Simulation summary

| Crystal | Space group | Theory | Calculated VBM–CBM gap [eV] |
|---|---|---|---|
| Cs2Po2O5 | Amm2, No. 38 | hybrid DFT (HSE06) | 2.14 |